Simulation summary

compound; case; theory; remark; substrate work function before coating [eV]
bare (111)-oriented aluminum surface; ordered monolayer of the carboxylic acid C13H10O2 (R-COOH → RCOO* + ½ H2, R = biphenyl-4-yl), 3.63 molecules per nm², 1 per cell; BEEF-vdW on rev-vdW-DF2 geometries; not checked against measurements; 4.29
bare (111)-oriented iridium surface; ordered monolayer of the phosphonic acid C11H25O3P (R-PO(OH)2 → RPO3H* + ½ H2, R = undecyl), 4.49 molecules per nm², 2 per cell; r²SCAN+rVV10 on rev-vdW-DF2 geometries; not checked against measurements; 5.64
bare (110)-oriented tantalum surface; ordered monolayer of C6H6O (R-OH → RO* + ½ H2, R = phenyl), 4.35 molecules per nm², 2 per cell; BEEF-vdW on rev-vdW-DF2 geometries; not checked against measurements; 5.00